Computed values

| crystal | symmetry | theory | result |
|---|---|---|---|
| AgPb2YSe4 | #12 | r2SCAN+rVV10 | formation energy -1.02 eV/atom |
| calcite-type VBO3 | - | GGA-PBE | formation energy -2.30 eV/atom |
| AlHSiO4 | #10 | GGA-PBE | shear modulus 178 GPa; Young's modulus 426 GPa |
| SrCuSeF | #129 | r²SCAN | electronic permittivity by r2SCAN 5.33 |
| BaLu2O4 | #11 | HSE | calculated band gap 4.78 eV |
| brownmillerite-type Ca2Al2O5 | - | r²SCAN | bulk modulus 155 GPa |
| AgAu5I6 | #12 | HSE06+D3 | formation energy -0.02 eV/atom |
| Na3CO2I3 | #63 | GGA-PBE | formation energy -1.27 eV/atom |